DFT results

H at an interstitial site in amorphous In-Ti oxide (In:Ti = 5:1 at. ratio), E_F = E_CBM, μ = ½E(H₂) | r2SCAN (remark: a learned potential made the glass; the activation energy is too high, to judge by measurements on In-Ga-Zn oxides) | standard deviation across samples of the minimum formation energy plus long-range diffusion barrier, charge +1: 0.08 eV